Simulation summary

| Compound | Space group | System | Method | Remark | Result |
|---|---|---|---|---|---|
| Cd2SeTe | P3m1 | +1% biaxial strain in the (11-20) plane | DFT (PBEsol) | - | cell volume per atom 31.2 Å^3/atom |
| La6UO12 | R-3 | (0001) biaxial strain, ε = +0.5% | r2SCAN meta-GGA | - | wavenumber of the lowest-lying optical phonon at the Brillouin zone centre (negative if imaginary) 88.47 1/cm; average high-frequency dielectric constant 4.286; directionally averaged long-wavelength refractive index 2.070; optical anisotropy Δn (ne − no) -0.054 |
| Sc4SbTe4 | I4/m | - | vdW-DF-C09 | - | density of states within about 0.2 eV of the Fermi energy 0.371 states/eV per atom |
| bismuth selenoiodide (BiSeI) | P21/m | (100) in-plane biaxial strain of +1%, no out-of-plane cell relaxation | r2SCAN+D3(BJ) | - | average electron effective mass 0.26 mₑ |
| ZrAgZn | P-62m | - | HSE06 hybrid DFT | - | density of states within about 0.2 eV of the Fermi energy 0.606 states/eV per atom |
| PtS2F2 | C2/m | on the lattice of NiS2F2 | r2SCAN+rVV10 | - | calculated electronic band gap 0.00 eV |
| ZnBiAlSeTe3 | P1 | - | AK13 | doubtful | directionally averaged hole effective mass (harmonic mean) 0.493 mₑ |
| CuAgNi2Al2 | Amm2 | - | MACE-MPA-0 (machine-learned potential) | doubtful: it relaxed to a cell whose proportions differ from the given one's by over 8% | G_Hill 32.60 GPa; modulus of elasticity (Hill average) 90.54 GPa; VRH Poisson's ratio 0.389; longitudinal wave velocity of the polycrystalline aggregate 4.974 km/s; shear sound speed (polycrystalline) 2.123 km/s; ΘD (elastic) 302.9 K |